[r²SCAN] Al2PdTi in P4/mmm: volume per atom = 15.1 Å³/atom
[r²SCAN] AuInLu in P-62m: bandgap calculated with spin–orbit coupling (SOC) = 0.00 eV
[r2SCAN+rVV10] As3SbSe6 in P21/m, 121Sb Mössbauer parameters: Sb isomer shift δ (vs. InSb) = -5.74 mm/s, Mössbauer quadrupole coupling of antimony = 5.91 mm/s, electric field gradient Vzz at Sb = -13.5 ×10²¹ V/m², EFG asymmetry (Sb) = 0.53
[r2SCAN+rVV10 shifted to the HSE06 gap] MoTe2 in P-6m2: computed energy difference ΔE (absorption onset minus band gap) = 0.15 eV, threshold energy for direct absorption of 10 per micrometer = 1.59 eV, α at 589 nm (direct transitions only) = 27 per μm, ideal solar cell efficiency for a 0.5 μm thick absorber with direct absorption only = 28.3 %
[r²SCAN] SrNi6Cu6 in Immm: (ρλ)_max (worst transport axis) = 20.0 ×10⁻¹⁶ Ω m²
[r²SCAN] Ni6P4Si2Sr3 in Immm: Bader volume averaged over Sr sites = 17.7 Å^3, Bader volume averaged over Ni sites = 13.1 Å^3, Bader volume averaged over Si sites = 17.3 Å^3, Bader volume averaged over P sites = 20.7 Å^3
[r²SCAN] Zr2Ni in Pnma: (ρλ)_max (worst transport axis) = 29.1 ×10⁻¹⁶ Ω m²
[r²SCAN] YMgSn3 in Pbcm: Bader volume averaged over Y sites = 17.1 Å^3, Bader volume averaged over Mg sites = 7.6 Å^3, Bader volume averaged over Sn sites = 34.1 Å^3